At the DFT-LDA level, a periodic (001) heterostructure of alternating BaTiO3 and BaZrO3 perovskite layers (2 and 2 cation planes in turn, stress-free, space group Pnc2, pseudocubic axes a ≤ b) (remark: the same calculation in r2SCAN+rVV10 missed its lab check; the cell is polar, so this may be a frozen ferroelectric's response) shows a soft-mode frequency ωs in the a direction of 134 cm^-1, an ω_soft (E ∥ b) of 134 cm^-1, a soft TO mode frequency for E ∥ c of 148 cm^-1, a ratio of the soft-mode dielectric strength to the ionic permittivity along a of 0.12, a fraction of the b-axis ionic permittivity due to the soft mode of 0.12 and a soft-mode share of the c-axis lattice permittivity of 0.28.
According to optB88-vdW//rev-vdW-DF2, the reaction Cu(hfac)(cod)* → Cu(cyclo[CH2CH2CHCHCH2CHCHCH])(hfac)* + H* on Al-terminated θ-CuAl2(001) precovered with 3.8 CH3 per nm² (1.83 nm² cell, cod: 1,5-cyclooctadiene, hfac: hexafluoroacetylacetonate) (remark: the same calculation in rev-vdW-DF2 missed its lab check on clean surfaces' barriers; the surface itself rearranges; a bond is so stretched that an adsorbate may be little more than its pieces; an adsorbed state may be short-lived; it may split as it lands; the search may have missed a lower arrangement of the layer) has an ETS − EIS, with the adsorbed reactant as initial state of 1.76 eV.
At the r²SCAN with HSE06 band edges + a polaron self-interaction correction level, Y substituting for Al (Y_{Al}) in MgAl2O4 spinel (remark: less sure for a partly filled d or f shell; the host's gap may be too narrow) shows a transition level ε(+/0) measured from the VBM of 0.83 eV and a transition level ε(+/0) measured down from the CBM of 6.35 eV.
At the harmonic transition-state theory on rev-vdW-DF2 level, the reaction NH3* + F* → NH2* + HF* on Mo(321) precovered with 10.8 F per nm² (1.11 nm² cell) (remark: this method missed its lab check on clean surfaces' barriers) shows a common logarithm of the rate constant of the back reaction in s⁻¹ per site, at 300 °C and unit coverages of 8.5.